{"compound": "LaCd2ZnP3", "space_group": "P63/mmc", "system": "temperature: 300", "method": "Boltzmann equation in PET-MAD, on a structure that the potential relaxed and DFT didn't", "mean lattice thermal conductivity at 300 K by the Boltzmann equation in a learned potential [W/(m K)]": 4.63, "lattice thermal conductivity in its best direction at 300 K by the Boltzmann equation in a learned potential [W/(m K)]": 6.13, "lattice thermal conductivity in its worst direction at 300 K by the Boltzmann equation in a learned potential [W/(m K)]": 1.71, "ratio of the best direction's lattice thermal conductivity to the worst's at 300 K by the Boltzmann equation in a learned potential": 3.58, "mean lattice thermal conductivity with one isotope of each element at 300 K by the Boltzmann equation in a learned potential [W/(m K)]": 4.72, "mean width of the phonons, as a share of their frequency, at 300 K by the Boltzmann equation in a learned potential [%]": 2.77}
{"compound": "La3AcSn4O14", "space_group": "R-3m", "system": "temperature: 300", "method": "Boltzmann equation in PET-MAD, on a structure that the potential relaxed and DFT didn't", "mean lattice thermal conductivity at 300 K by the Boltzmann equation in a learned potential [W/(m K)]": 4.36, "lattice thermal conductivity in its best direction at 300 K by the Boltzmann equation in a learned potential [W/(m K)]": 4.94, "lattice thermal conductivity in its worst direction at 300 K by the Boltzmann equation in a learned potential [W/(m K)]": 4.07, "ratio of the best direction's lattice thermal conductivity to the worst's at 300 K by the Boltzmann equation in a learned potential": 1.22, "mean lattice thermal conductivity with one isotope of each element at 300 K by the Boltzmann equation in a learned potential [W/(m K)]": 4.37, "mean width of the phonons, as a share of their frequency, at 300 K by the Boltzmann equation in a learned potential [%]": 2.40}